Crystal; Space group; Case; Theory; Remark; Result
BaCu₂Al₃; P6/mmm, #191; -; DFT-LDA; -; calculated bandgap 0.00 eV
Ca₂Au₃Si; R-3m, #166; -; DFT (PBEsol); -; volume per atom 19.6 A^3/atom
magnesium metagermanate ilmenite; -; uniaxial ε_[0001] = +1%, ε_⊥ = 0; DFT (r2SCAN); -; "energy relative to the unstrained structure 0.761 meV per atom; uniaxial tensile stress (negative in compression) 3.073 GPa"
CaAg2In; Fm-3m; -; hybrid DFT (HSE06); doubtful; Fermi-surface average of v_F 9.322 10⁵ m/s